Simulation summary

Formula  System  Theory  Remark  Result
amorphous Al₂O₃ bearing 7.2 fluorine atoms per square nanometer  Ta atom (bonded to 5 Cl, and to O of the surface) of intact adsorbed TaCl5, surface coverage 0.90 nm⁻²  r2SCAN+rVV10  one small patch, and a learned potential made the glass; the surface is metastable, as it has a lower form; a bond of the surface opens  Ta-Cl bond length (min) 2.25 Å; largest bonded Ta–Cl distance 2.72 Å; adsorbate–surface Ta–O bond length 1.86 Å; height above the topmost non-hydrogen atom of the adsorbate-free surface 1.2 Å
bare NiSi(010), in the setting Pnma, whose b is the shortest axis  Ta atom (bonded to 5 Cl, and to 2 Ni and Si of the surface) of intact adsorbed TaCl5, coverage 0.89 per nm²  r2SCAN+rVV10  the thin slab distorts; the surface is metastable, as it has a lower form; at best metastable, as a reacted form is lower  Ta-Cl bond length (min) 2.27 Å; largest bonded Ta–Cl distance 2.62 Å; shortest adsorbate–surface Ta–Ni distance 2.56 Å; longest Ta–Ni bond length to the surface 2.92 Å; adsorbate–surface Ta–Si bond length 3.10 Å; height above the topmost non-hydrogen atom of the adsorbate-free surface 2.4 Å
clean Si(100)-p(2×2) with buckled dimers  Ta atom (in Cl4Ta; bonded to 4 Cl, and to Si of the surface) of reacted TaCl5 (split into Cl4Ta (on Si) and Cl (on Si)), surface coverage 0.85 nm⁻²  r2SCAN+rVV10  other products may be lower  Ta-Cl bond length (min) 2.26 Å; largest bonded Ta–Cl distance 2.62 Å; adsorbate–surface Ta–Si bond length 2.49 Å; height above the topmost non-hydrogen atom of the adsorbate-free surface 1.7 Å
uncovered (111) face of rhodium  Ta atom (bonded to 5 Cl, and to 3 Rh of the surface) of intact adsorbed TaCl5, surface coverage 1.01 nm⁻²  r2SCAN+rVV10  -  Ta-Cl bond length (min) 2.36 Å; largest bonded Ta–Cl distance 2.60 Å; shortest adsorbate–surface Ta–Rh distance 2.45 Å; longest Ta–Rh bond length to the surface 2.82 Å; height above the topmost non-hydrogen atom of the adsorbate-free surface 2.2 Å
CH₃-functionalized a-SiO₂ with 4.1 Si-CH₃ sites per nm²  Ta atom (bonded to 5 Cl, and to O of the surface) of intact adsorbed TaCl5, surface coverage 0.69 nm⁻²  r2SCAN+rVV10  one small patch, and a learned potential made the glass  Ta-Cl bond length (min) 2.25 Å; largest bonded Ta–Cl distance 2.34 Å; adsorbate–surface Ta–O bond length 2.50 Å; height above the topmost non-hydrogen atom of the adsorbate-free surface 1.5 Å
clean C54-TiSi₂(001) slab  Ta atom (bonded to 5 Cl, and to 2 Si and 2 Ti of the surface) of intact adsorbed TaCl5, surface coverage 0.64 nm⁻²  r2SCAN+rVV10  the thin slab distorts; the surface is metastable, as it has a lower form; at best metastable, as a reacted form is lower  Ta-Cl bond length (min) 2.40 Å; largest bonded Ta–Cl distance 2.66 Å; adsorbate–surface Ta–Si bond length 2.55 Å; adsorbate–surface Ta–Ti bond length 3.13 Å; height above the topmost non-hydrogen atom of the adsorbate-free surface 2.1 Å